DFT results

Calculations on a (110) film of SrF2 (about 8 Å thick, with Ca for the outermost Sr) with DFT-PBE yield an electron affinity of 1.23 eV. Calculations on BiV₆Sb₃ [R3m, No. 160] with DFT (LDA) yield an energy of formation of -0.05 eV per atom. With DFT-PBEsol, we obtain for the NiPdSi₂ (010) surface [P2₁/m, No. 11] (5.1 Å film) (remark: doubtful) a density of states within about 0.2 eV of the Fermi level of 0.385 states/eV per atom. With PW91, we obtain for the point defect Zn_Ga (site 2 of 3) in Nb₃Ga₃N₈ [Pm, No. 6] (1 in 6) a largest spin moment on one atom of 0.159 μB. Calculations on N substituting for O (site 1 of 2) in HfZrSi2O8 [I-4] (1 in 16) with PBE0 (remark: doubtful) yield a calculated widest gap near the Fermi level of 3.704 eV. With PET-OMat-S (machine-learned potential), we obtain for the (10-10) surface of ZrN [P63/mmc] (11.0 Å film) a surface energy of 1.52 J/m². With DFT-PBEsol, we obtain for the (11-20) surface of MgCdS2 [P3m1] (6.2 Å film) a calculated smallest direct gap of 2.721 eV. With DFT-PBE, we obtain for the point defect V_Al[0] in AlGa₂ScO₆ [R3, No. 146] (40-atom cell) a net spin moment of the cell of 3 μB and a largest spin moment on one atom of 0.254 μB. With rVV10, we obtain for the point defect As_Te (site 3 of 5) in ordered MoSe₀.₇₅Te₁.₂₅ [Cm, No. 8] (5% As) a lattice constant a of 28.17 Å, a lattice constant b of 3.507 Å, a lattice constant c of 6.070 Å, a mean distance from the doped site to its 3 nearest neighbours of 2.575 Å and a change in volume per atom of -1.177 %. Calculations on Sc5InN6 [C2/m] with DFT-PBE yield a shear modulus (Hill average) of 134.2 GPa, a Young's modulus (Hill average) of 326.2 GPa and a hole mass (harmonic mean over directions) of 0.487 m_e. Calculations on the AlMo₃ (010) surface [Immm, No. 71] (6.6 Å film) with DFT-PBE yield a density of states within about 0.2 eV of the Fermi level of 0.907 states/eV per atom. Calculations on a sheet of CdCl2 [R-3m] (1 layer) with DFT-r2SCAN yield an electron affinity of 3.69 eV. With SevenNet-l3i5+D3(BJ) (machine-learned potential), we obtain for CaPbTi2O6 [I-42m] a volume of 11.7 Å³ per atom. With DFT (LDA), we obtain for NbTaN₂Br₂ [P3m1, No. 156] a volume of 16.6 Å³ per atom. Calculations on the point defect Zr_Ti[0] in ordered Zr₀.₅Ti₀.₅N [P4/mmm, No. 123] (32-atom cell, from the pure elements) with DFT (LDA) yield a defect formation energy of -0.24 eV. With DFT-PBEsol, we obtain for the (101) surface of Hf2N2O [I4/mmm] (11.2 Å film) an electron affinity of 2.69 eV.